Calculated properties

Calculations on GaHoO<sub>3</sub> in Cmcm with r²SCAN yield an energy of formation of -3.0 eV/atom.
Calculations on FeLi<sub>4</sub>O<sub>5</sub> in P-1 with r²SCAN yield an energy of formation of -1.7 eV/atom.
Calculations on F<sub>4</sub>RbTl in P4/mmm with HSE06 yield an energy of formation of -2.2 eV/atom.
With r²SCAN, we obtain for AuI<sub>3</sub>Lu<sub>2</sub>O<sub>2</sub> in P-1 an energy of formation of -2.2 eV/atom.
Calculations on BrClPd in P2<sub>1</sub> with r²SCAN+rVV10 yield an energy of formation of -0.5 eV/atom.
Calculations on AlS<sub>6</sub>Si<sub>2</sub>Tl in I4/mcm with r²SCAN+rVV10 yield an energy of formation of -0.9 eV/atom.
With HSE06, we obtain for Lu<sub>2</sub>N<sub>2</sub>S<sub>3</sub>Sc<sub>2</sub> in C2/m an energy of formation of -2.1 eV/atom.
With r²SCAN+rVV10, we obtain for H<sub>2</sub>LiO<sub>2</sub>P in C2/m an energy of formation of -1.5 eV/atom.
With r²SCAN+rVV10, we obtain for α-Al2O3 in R-3c an energy of formation of -3.4 eV/atom. Experimentally, Al2O3 (R-3c) has a formation enthalpy of -1675.7 kJ/mol (rhombohedral, 298 K).
With HSE06, we obtain for t-Na<sub>3</sub>S<sub>4</sub>Sb an energy of formation of -0.9 eV/atom.
With PBE, we obtain for Li<sub>13</sub>Mg<sub>2</sub>Si<sub>3</sub> in P6/mmm an energy of formation of -0.2 eV/atom.
Calculations on F<sub>2</sub>Hg in Pnma with PBE yield an energy of formation of -1.4 eV/atom. Experimentally, F2Hg (Fm-3m) has a formation enthalpy of -422.58 kJ/mol, or -1.4599 eV/atom (298 K).
With HSE06, we obtain for N<sub>2</sub>TiZn in P3m1 an energy of formation of -0.9 eV/atom.
With r²SCAN+rVV10, we obtain for ZnGa2GeN4 in I-4 an energy of formation of -0.5 eV/atom.
With r²SCAN+rVV10, we obtain for Rb<sub>2</sub>S<sub>6</sub>Sb<sub>2</sub>Ti in P-3 an energy of formation of -1.0 eV/atom.
Calculations on HNaS in Cc with r²SCAN yield an energy of formation of -0.8 eV/atom. Experimentally, HNaS (R-3m) has a formation enthalpy of -56.5 kcal/mol (298 K).
Calculations on CdCsO<sub>4</sub>P in P-3 with r²SCAN yield an energy of formation of -2.2 eV/atom.
Calculations on BaPb in P2<sub>1</sub>2<sub>1</sub>2<sub>1</sub> with PBE yield an energy of formation of -0.6 eV/atom. In the lab, BaPb (Cmcm) shows a formation enthalpy of -150 kJ/mol.
Calculations on P<sub>2</sub>PtRb<sub>2</sub> in Cmcm with PBE yield an energy of formation of -0.3 eV/atom.
With r²SCAN+U, we obtain for BrCl<sub>5</sub>CrMn<sub>2</sub> in Pmn2<sub>1</sub> an energy of formation of -1.4 eV/atom.
Calculations on H<sub>3</sub>Ti in Pnnm with r²SCAN yield an energy of formation of -0.2 eV/atom.
With HSE06, we obtain for BeHfO<sub>3</sub> in R-3c an energy of formation of -3.2 eV/atom.
With r²SCAN+rVV10, we obtain for Cl<sub>5</sub>H<sub>4</sub>K in P4/nmm an energy of formation of -0.9 eV/atom.
Calculations on Cs2CaPt2 in Ibam with PBE yield an energy of formation of -0.2 eV/atom.